First-principles data

## BH3* + F* → BH2* + HF* over Mo(110) at an F precoverage of 10.7 per nm², simulation cell of 1.12 nm² in the surface plane
RPBE//rev-vdW-DF2 results
remark: not checked against measurements; the layer rearranges into a higher form than its reference, and a lower one may exist; an adsorbed state may be short-lived; the layer has a lower arrangement that the search missed
reaction energy with each species adsorbed separately: 0.83 eV

## a-InGaZnO4 (low density, 5.24 g/cc), Zn atom (bonded to 4 O; 3.35 Å from the defect) at an O vacancy holding one H (charge +1; as H on metal; the missing O was bonded to 1 In, 1 Ga and 1 Zn; nearest metals Ga at 1.5 Å, Zn at 2.4 Å, In at 3.3 Å, Zn at 3.4 Å and Zn at 3.4 Å)
LAK on r2SCAN geometries results
remark: such values missed their lab check; a learned potential made the glass
C_Q (e²qQ/h) of ⁶⁷Zn: -21.4 MHz

## one Mo adatom on 0.25 ML Cl/Ru(0001)
transition-state theory on r2SCAN+rVV10 results
remark: not checked against measurements; the search for paths was incomplete; it has partly or wholly broken a bond of the surface; probably depends on the cell's size; the slab's magnetism may be an artefact; the added element's arrangement is assumed
per-path rate constant for hopping in the lowest-barrier direction at 25 °C: 1.6e-07 s⁻¹
per-path rate constant for hopping in the lowest-barrier direction at 100 °C: 0.0013 s⁻¹
per-path rate constant for hopping in the lowest-barrier direction at 250 °C: 39 s⁻¹
per-path rate constant for hopping in the lowest-barrier direction at 400 °C: 12000 s⁻¹

## Ga2O3 with an amorphous structure, O atom (neighbours Ga at 1.85 Å (which has 5 O), Ga at 1.88 Å (4 O), Ga at 1.90 Å (4 O); 2.42 Å from the defect) at an O vacancy holding one H (charge -1; as H on metal; the missing O was bonded to 4 Ga; nearest metals Ga at 1.9 Å, Ga at 2.1 Å, Ga at 2.2 Å, Ga at 2.3 Å and Ga at 3.2 Å)
LAK on r2SCAN geometries results
remark: such values missed their lab check; a learned potential made the glass; metals trap two of the electrons, and in HSE06 such forms are almost never as stable as charge +1
¹⁷O QCC (C_Q): 7.04 MHz
quadrupole asymmetry parameter η: 0.15

## amorphous SiO2 with 1.4 free OH per nm², etch step (*O)2SiF2 + HCl(g) → (*O)SiClF2 + *OH (HCl breaking the Si-O back bond; once the site has reacted with 1 HF), at the Si that starts bonded to F at 1.58, F at 1.58, O at 1.59 and O at 1.60 Å, whose 1.60 Å bond breaks, 1.45 nm² cell
RPBE//r2SCAN+rVV10 results
remark: not checked against measurements; one patch of a glass that a learned potential made; one site of one small amorphous model; the surface is metastable, as it has a lower form
adsorption energy ΔE_ads of the unreacted species (more negative = more strongly bound): 0.14 eV
reaction energy from separated reactants to product: 0.55 eV
reaction energy ΔE at the best site identified (product minus isolated reactants): -0.11 eV

## rhombohedral YOF in R-3m, H_i center
DD-RSH-CAM results
remark: a lower state may be missing; this method missed its lab check
most positive stable charge state: 1 e
minimum stable charge q_min: -1 e

## an extra Li atom in phosphosilicate glass with one P to eight Si, charge +1, mean over cells
HSE06 on r2SCAN geometries results
remark: not checked against measurements; the glass is a bond-switching model
barrier for 10 Å migration out of its deepest site: 0.89 eV

## clean Si(111)-2×2 with adatoms, band of the antisymmetric deformation of GeH3 bonded to Si (2 modes per cell) at the reacting site after the step GeH4(g) → GeH3* + H* (at an adatom and the nearest rest atom (bare Si and bare Si)), lateral cell size 1.5 nm²
DFT (PBEsol) results
remark: the product may have lower forms
harmonic vibrational frequency (intensity-weighted average): 842 cm^-1

## amorphous indium-zinc oxide (1:3 In:Zn), O atom (bonded to 1 In and 3 Zn; 3.40 Å from the defect) at an O vacancy (charge +2; the missing O was bonded to 2 In and 2 Zn; nearest metals In at 2.1 Å, Zn at 2.6 Å, Zn at 2.6 Å, In at 2.7 Å and Zn at 3.2 Å)
r2SCAN meta-GGA results
remark: such values missed their lab check; a learned potential made the glass; includes a lasting rearrangement of the glass
¹⁷O QCC (C_Q): -2.40 MHz
quadrupole asymmetry parameter η: 0.50

## monoclinic HfO2 in P21/c, Ta_i center, charge -2, spin 1/2, about C1 symmetry, nucleus: Hf with 7 O at 2.11 to 2.27 Å, 3.23 Å from the atom with the most spin
HSE06 hybrid DFT results
remark: hardly checked against measurements for such a metal; this charge is never the stable one; the orbital term is left out, and may be large; the isotropic part lacks core polarization
principal component of A(¹⁷⁷Hf) with the smallest absolute value: -1.59 MHz
hafnium-177 hyperfine interaction tensor eigenvalue with the middle absolute value: -3.60 MHz
principal component of A(¹⁷⁷Hf) with the largest absolute value: 9.60 MHz

## RhAl (CsCl prototype), Σ5 (310)[001] symmetric tilt GB, Co on Rh site, one solute per 0.84 nm² of boundary area
RPBE results
remark: not checked against measurements
segregation energy at the most stable site, relative to a substitutional site in bulk RhAl (negative = favorable segregation): -0.08 eV

## reaction Ti(N(CH3)2)2(C2H5)Cl* → Ti(N(CH3)2)2(C2H4)Cl* + H* on Al-terminated γ-TiAl(110)
harmonic transition-state theory on r2SCAN+rVV10//rev-vdW-DF2 results
remark: the same calculation in rev-vdW-DF2 missed its lab check on barriers; the slab's lower magnetic state isn't used; further bonds break past the saddle
log10 of the forward rate constant in s⁻¹ at 200 °C: 7.0
log10 of the forward rate constant in s⁻¹ at 300 °C: 7.9
log10 of the forward rate constant in s⁻¹ at 400 °C: 8.6
log10 of the reverse rate constant in s⁻¹ at 300 °C, per site at unit coverages: 8.1

## gas-phase dissociative electron attachment e⁻ + SrCp → Sr + Cp⁻
B2GP-PLYP-D3(BJ)//ωB97X-D3(BJ) results
remark: not checked against measurements
thermochemical reaction threshold ΔE(0 K): 1.22 eV

## wurtzite-structure AlN containing 8.33 at.% calcium and 8.33 at.% silicon relative to total cations, (0001) film, 0% biaxial strain, one Al40Ca4Si4N48 SQS
r2SCAN+rVV10 results
average Bader charge of Al: 2.50 e
average Bader charge of Ca: 1.42 e
average Bader charge of Si: 3.13 e
average Bader charge of N: -2.46 e